At the r2SCAN level, orthorhombic Ba1 O6 Pb1 Sr1 Ti1 (space group Pmm2) shows a longest Ba–neighbour distance in the first coordination sphere of 3.082 Å.
According to PBE, orthorhombic Ba3 Hf1 O9 Ti2 (space group Pmm2) (ε_biax = +2.4% in the (100) plane) has a longest Ba–neighbour distance in the first coordination sphere of 3.156 Å and a lattice strain Δd/d_0 of the (100) planes of -1.434 %.
At the PBE level, orthorhombic Ba2 O6 Sn1 Ti1 (space group Pmm2) (ε_biax = +1.2% in the (100) plane) shows a longest Ba–neighbour distance in the first coordination sphere of 3.028 Å and a lattice strain Δd/d_0 of the (100) planes of -0.759 %.
According to PBEsol, monoclinic Ba1 Br1 Cl1 O6 (space group Cc) (ε_biax = +1.6% in the (010) plane) has a longest Ba–neighbour distance in the first coordination sphere of 3.007 Å and a lattice strain Δd/d_0 of the (010) planes of -2.252 %.
According to PBEsol, orthorhombic ordered BaZr0.5Ti0.5O3 (space group Pmm2) (external pressure of 6 GPa) has a longest Ba–neighbour distance in the first coordination sphere of 2.941 Å and a ΔV/V_0 of -3.611 %.
According to r2SCAN, triclinic Ba1 Fe2 O8 P2 (space group P-1) (+2.4% strain applied along the [010] axis) has a longest Ba–neighbour distance in the first coordination sphere of 3.584 Å and an average Poisson strain of -1.147 %.
According to PBEsol, monoclinic Ba2 La1 Nb1 O6 (space group C2/m) (ε_biax = -3.6% in the (001) plane) has a longest Ba–neighbour distance in the first coordination sphere of 2.728 Å and a lattice strain Δd/d_0 of the (001) planes of 3.872 %.
According to PBEsol, orthorhombic Ba1 O6 Pb1 Zr2 (space group Pmm2) (-0.5% strain applied along the [010] axis) has a longest Ba–neighbour distance in the first coordination sphere of 3.131 Å and an average Poisson strain of 0.126 %.
According to PBE, monoclinic Au2 Ba1 O4 Pb1 (space group C2/m) (ε_biax = +0.75% in the (001) plane) has a longest Ba–neighbour distance in the first coordination sphere of 2.781 Å and a lattice strain Δd/d_0 of the (001) planes of -0.769 %.
At the PBEsol level, orthorhombic Ba1 Hf2 O6 Pb1 (space group Pmm2) shows a longest Ba–neighbour distance in the first coordination sphere of 3.046 Å.
At the r2SCAN level, orthorhombic Ba3 O9 Sn1 Ti2 (space group Cmmm) shows a longest Ba–neighbour distance in the first coordination sphere of 2.904 Å.
According to PBEsol, perovskite barium zirconium sulfide (ε_biax = -3% in the (010) plane) has a longest Ba–neighbour distance in the first coordination sphere of 3.543 Å and a lattice strain Δd/d_0 of the (010) planes of 2.729 %.